{"formula": "orthorhombic VAsO4", "sg": "Cmcm, no. 63", "xc": "DFT-HSE06", "enthalpy of formation [eV/atom]": -1.92}
{"formula": "tetragonal TiZrSr2N4", "sg": "P4/nmm, no. 129", "xc": "DFT-r2SCAN", "bulk elastic modulus [GPa]": 123}